Calculated properties

Task: estimate the r2SCAN result for zinc-blende AlP.
Answer: cell parameter a 5.482 Å, density 2.337 g/cm³, mean nearest-neighbour distance 2.374 Å and average distance d_avg from Al to the 4 nearest atoms 2.374 Å
In experiments on AlP (F-43m), a = 5.463 Å (cubic) and the density is 2.4 g/cm³ (cubic, 300 K).

Q: What does PBEsol give for a NiCuAl2(110) slab [P4/mmm, no. 123] (4.1 Å thick film)?
A: The near-Fermi-level density of states (DOS, window half-width ≈ 0.2 eV) is 0.359 states/eV per atom.

Q: What does PET-OMat-S (machine-learned potential) give for a neutral vacant oxygen site in rutile SnO2 [P4_2/mnm, no. 136] (24-atom supercell, Sn-rich conditions)?
A: The defect formation energy is 1.5 eV.

Task: estimate the PBEsol result for DyTaO4 [P2/c] (remark: not the ground state; doubtful: the cells may be in different spin or electronic states, so their differences needn't come from the stated change).
Answer: average distance d_avg from Ta to the 6 nearest atoms 2.013 Å

Task: estimate the r2SCAN result for an Y2Sc3AlN6(010) slab [C2/m, no. 12] (14.6 Å thick film).
Answer: electron affinity (EA) 2.1 eV

Task: estimate the LDA result for an ordered AlP0.8As0.2(100) slab [I-4, no. 82] (8.8 Å thick film).
Answer: ionisation energy 5.2 eV

Q: What does MACE-MPA-0 (machine-learned potential) give for LaNiZn [P-62m, no. 189]?
A: The volume per atom is 20 Å^3/atom.

Q: What does PBEsol give for LaYNb2O8 [C2, no. 5]?
A: The computed energy gap is 3.5 eV.

Q: What does optB86b-vdW give for a W3GeSi5(010) slab [Fmm2, no. 42] (13.7 Å thick film)?
A: The computed energy gap is 0.0 eV.

Task: estimate the PBE result for the (001) surface of rock-salt ZrC [Fm-3m] (11.8 Å film).
Answer: workfunction 4.1 eV
Measurements on ZrC (Fm-3m) find a work function of 3.8 eV.

Q: What does PBEsol+D3 give for neutral interstitial chlorine in La2NCl3 [Ibam, no. 72] (24-atom simulation cell, with respect to the elemental phases) (remark: doubtful: it includes the strain energy of another functional's geometry)?
A: The defect formation energy is 0.0 eV.

Q: What does PET-OMat-S (machine-learned potential) give for a TaGeSi(0001) slab [P3_212, no. 153] (13.3 Å thick film)?
A: The specific surface energy is 1.7 J/m2.

Task: estimate the PBE result for Mn2CoPtNi12 [I4/mmm, no. 139].
Answer: density 9.625 g/cm³, mean nearest-neighbour distance 2.506 Å, cell parameter a 5.066 Å, unit cell dimension c 14.37 Å, average distance d_avg from Co to the 12 nearest atoms 2.519 Å and average distance d_avg from Pt to the 12 nearest atoms 2.552 Å

Task: estimate the revPBE result for a TiWO5(100) slab [Pmn2_1, no. 31] (5.7 Å thick film).
Answer: electron affinity (EA) 4.9 eV

Task: estimate the PET-OMat-S (machine-learned potential) result for a neutral interstitial hydrogen atom in TiSi5C6 [P3m1, no. 156] (48-atom simulation cell, with respect to the elemental phases).
Answer: defect formation energy 0.2 eV

Task: estimate the PBEsol result for a CdZnSSe(11-20) slab [P3m1, no. 156] (6.1 Å thick film).
Answer: electron affinity (EA) 3.9 eV

Task: estimate the HSE06 result for a SnGe2SeTe2(11-20) slab [P3m1, no. 156] (8.5 Å thick film).
Answer: computed energy gap 1.1 eV

Task: estimate the r2SCAN result for a TiMoN2(11-20) slab [P-6m2, no. 187] (3.5 Å thick film).
Answer: near-Fermi-level density of states (DOS, window half-width ≈ 0.2 eV) 0.501 states/eV per atom

Q: What does rev-vdW-DF2 give for the (001) surface of pyrite-type PtBi2 [Pa-3] (6.7 Å film) (remark: doubtful)?
A: The near-Fermi-level density of states (DOS, window half-width ≈ 0.2 eV) is 0.317 states/eV per atom.

Task: estimate the PBEsol result for high-temperature clinoenstatite (MgSiO3) [C2/c].
Answer: cell parameter a 10.09 Å, unit-cell parameter b 8.729 Å, unit cell dimension c 5.321 Å and ∠(a, c) of the conventional cell 112.5 degrees

Q: What does PBE give for selenium replacing boron in CrB-type NbB (site fraction 1/14)?
A: The near-Fermi-level density of states (DOS, window half-width ≈ 0.4 eV) is 0.314 states/eV per atom.

Task: estimate the PBE result for a neutral vacant lanthanum site in LaAlSi [I4_1md, no. 109] (30-atom simulation cell, with respect to the elemental phases).
Answer: defect formation energy 4.1 eV

Q: What does RPBE give for an ordered W0.5Mo0.5Si2(100) slab [C2/m, no. 12] (12.2 Å thick film)?
A: The workfunction is 4.3 eV.

Q: What does RPBE give for a Ni2CuSn(100) slab [Ama2, no. 40] (4.3 Å thick film) (remark: doubtful: it includes the strain energy of another functional's geometry)?
A: The specific surface energy is 1.1 J/m2.

Q: What does PET-OMAD-S (machine-learned potential) give for Nb2CN [P4/mmm]?
A: The volume per atom is 11 Å^3/atom.

Q: What does PBEsol give for the (100) surface of In2GaAs3 [Imm2] (8.4 Å film)?
A: The ionisation energy is 4.9 eV.

Q: What does PET-MAD-S 1.6 (machine-learned potential) give for the (100) surface of Al2Cu [C2/m] (20.1 Å film)?
A: The specific surface energy is 1.1 J/m2.

Q: What does r2SCAN give for neutral interstitial palladium in fcc Pd (27-atom simulation cell, with respect to the elemental phases)?
A: The defect formation energy is 6.0 eV.

Q: What does PBEsol give for the (11-20) surface of Al2CO [R3m] (9.7 Å film)?
A: The ionisation energy is 4.9 eV.

Task: estimate the WC result for the (10-11) surface of hexagonal diamond (C) (d_slab = 8.7 Å, hydrogen termination).
Answer: ionisation energy 3.3 eV

Q: What does PBE give for a PtNiGeSi(010) slab [P2_1/m, no. 11] (7.2 Å thick film)?
A: The specific surface energy is 1.4 J/m2.

Q: What does PBE0@PBE give for Hf2GeSiO8 [Pm]?
A: The computed energy gap is 5.2 eV.